amorphous InGaZnO4 (cooled at 270 K/ps), In atom (bonded to 4 O; 3.71 Å from the defect) at an O vacancy (charge +2; the missing O was bonded to 1 In, 2 Ga and 1 Zn; nearest metals Ga at 2.1 Å, In at 2.2 Å, Ga at 2.3 Å, Zn at 2.4 Å and Ga at 3.6 Å) by HSE06 on r²SCAN geometries (remark: such values missed their lab check, which had only other elements; a learned potential made the glass) → quadrupole coupling C_Q of ¹¹⁵In 228 MHz